Computed values

SevenNet-l3i5 (machine-learned potential) gives the (100) surface of BaZnOS (#29) (slab thickness = 12.5 Å) a surface energy of 0.32 J/m2.

sX-LDA predicts that the (100) surface of AgTl$_{3}$Te$_{2}$ (#14) (slab thickness = 9.9 Å) has a theoretical band gap of 0.89 eV.

TM gives the point defect Se$_{\mathrm{Te}}$ (site 1 of 6) in ScBi$_{2}$SbTe$_{6}$ (#6) (1/24 substitution) a theoretical widest gap near the Fermi level of 0.689 eV and a theoretical gap between filled and empty levels of 0.689 eV.

HSE06 hybrid DFT predicts that scheelite-type LuVO$_{4}$ has a formation energy of -3.07 eV/atom.

SCAN+rVV10 gives the neutral point defect Mg$_{\mathrm{Rh}}$ in MgZrRhAl (#216) (supercell size: 32 atoms) a theoretical widest gap near the Fermi level of 0.280 eV and a theoretical gap between filled and empty levels of 0.000 eV.

r2SCAN meta-GGA gives the (10$\bar{1}$1) surface of CeAl$_{2}$Ge$_{2}$ (#164) (slab thickness = 9.7 Å) (remark: doubtful) a work function of 3.64 eV.

HSEsol predicts that the (001) surface of MgScNi (#63) (slab thickness = 3.8 Å) has a density of states within about 0.2 eV of the Fermi level of 0.705 states/eV per atom.

PET-OMat-S (machine-learned potential) predicts that the (10$\bar{1}$1) surface of Cu$_{3}$Si$_{2}$ (#166) (slab thickness = 4.6 Å) has a surface energy of 1.02 J/m2.

r2SCAN+rVV10 gives the (001) surface of Mn$_{2}$CuAs$_{2}$O$_{8}$ (#2) (slab thickness = 12.3 Å) a largest spin moment on one atom of 4.307 μB.

GGA-PBEsol gives the (001) surface of Zr$_{2}$TiRh$_{3}$ (#71) (slab thickness = 14.6 Å) a surface energy of 1.69 J/m2.

DFT-LDA gives a neutral F vacancy (site 1 of 3) in Rb3RhF6 (P-1) (30-atom cell, from the pure elements) (remark: doubtful: it includes the strain energy of another functional's geometry) a formation energy of 4.94 eV.

r2SCAN meta-GGA predicts that Ca substituting for Sc in Sc2CrSbO8 (Cmmm) (1 in 8) has a lattice constant a of 6.536 Å, a lattice constant b of 6.783 Å, a lattice constant c of 6.194 Å, a mean distance from the doped site to its 6 nearest neighbours of 2.240 Å and a change in volume per atom of 1.814 %.